First-principles data

crystal  space group  method  result
YBe₂B₄O₈(BO₃)  Pna2₁  r2SCAN meta-GGA  mean Bader basin volume (Y) 12.8 Å³; mean Bader basin volume (Be) 1.3 Å³; mean Bader basin volume (B) 1.5 Å³; mean Bader basin volume (O) 14.7 Å³
V2Co2Pt  P4/mbm  r2SCAN meta-GGA  mean Bader basin volume (V) 9.1 Å³; mean Bader basin volume (Co) 12.2 Å³; mean Bader basin volume (Pt) 18.5 Å³